Calculated properties

According to r²SCAN+SOC, Sc<sub>4</sub>Bi<sub>4</sub>TeSe<sub>3</sub> in I4mm has a D(E) averaged from about 0.4 eV below to about 0.4 eV above E<sub>F</sub> of 0.299 states/eV per atom.
At the r²SCAN+D3(BJ)-ATM+SOC level, a neutral Pd antisite on the Al site in Pd<sub>9</sub>Al<sub>2</sub>Bi in P4/mmm (48 atoms/cell) shows a D(E) averaged from about 0.4 eV below to about 0.4 eV above E<sub>F</sub> of 0.627 states/eV per atom.
At the hybrid DFT (HSE06) level, the (001) surface plane of Y<sub>2</sub>Pt<sub>6</sub>Si in C2/m (d<sub>slab</sub> = 11.7 Å) shows a D(E) averaged from about 0.2 eV below to about 0.2 eV above E<sub>F</sub> of 0.316 states/eV per atom.
At the DFT-LDA level, CoCu<sub>4</sub>Al<sub>5</sub> in C2/m shows a D(E) averaged from about 0.2 eV below to about 0.2 eV above E<sub>F</sub> of 0.329 states/eV per atom.
According to DFT (PBEsol), a neutral F-site vacancy (4-fold site) in CsRbTeF<sub>6</sub> in P3 (27 atoms/cell) (remark: doubtful) has a theoretical widest band gap in the vicinity of the Fermi level of 2.003 eV.
At the hybrid DFT (HSE06) level, HfZr<sub>2</sub>TiC<sub>2</sub>N<sub>2</sub> in C2/m shows a theoretical electronic band gap of 0.00 eV.
According to BEEF-vdW, a Fe-on-Mo substitution in V<sub>3</sub>W<sub>3</sub>Mo in P-1 (on 1 of 4 sublattice sites) (remark: doubtful: it includes the strain energy of another functional's geometry) has a substitutional energy of 0.39 eV.
At the PET-OMat-S (machine-learned potential) level, a Cr-on-Al substitution in L10 MnAl (on 1 of 16 sublattice sites) shows a substitutional energy of 1.08 eV.
According to r²SCAN+rVV10, PdCu<sub>8</sub> in I4/mmm (remark: doubtful: it includes the strain energy of another functional's geometry) has an E<sub>form</sub> of -0.04 eV per atom.
According to MACE-MPA-0 (machine-learned potential), Rh3Ni2CuAl6 in C2/m (remark: without LO-TO splitting) has an ω<sub>max</sub>(Γ) of 338 cm⁻¹.
At the r²SCAN+SOC level, a neutral Mo-site vacancy in Nb<sub>2</sub>W<sub>3</sub>MoC<sub>6</sub> in Pmm2 (pure-element reservoirs, 48-atom supercell) (remark: doubtful: it includes the strain energy of another functional's geometry) shows an E<sub>f</sub> of 5.16 eV.
At the DFT (r2SCAN) level, La substituting for Ba in BaAgBi in P63/mmc (1 in 8) shows a theoretical energy separation between the highest filled and lowest empty states of 0.000 eV.
At the PET-OMat-S (machine-learned potential) level, a neutral Se vacancy in Cd2Zn2S3Se in P2 (32-atom cell, from the pure elements) shows an E<sub>f</sub> of 2.67 eV.
At the DFT (r2SCAN) level, TaNb<sub>7</sub>Ru in Imm2 shows an E<sub>form</sub> of -0.13 eV per atom.
At the DFT (r2SCAN) level, Ta substituting for Hf in HfGaF5 in C2/c (1 in 4) (remark: doubtful: differences from other cells or methods may come from unequal k-meshes, smearings or other settings) shows a maximum local spin moment of 0.442 Bohr magnetons.
According to DFT (r2SCAN), a Cd-on-Ga substitution (site 6 of 8) in ordered GaP<sub>0.75</sub>As<sub>0.25</sub> in R3m (on 1 of 24 sublattice sites) has a length of lattice vector a of 3.905 angstrom, a unit-cell edge length c of 76.44 angstrom, an avg. dopant–NN distance (4 neighbors) of 2.512 angstrom and a change in average atomic volume of 0.872 %.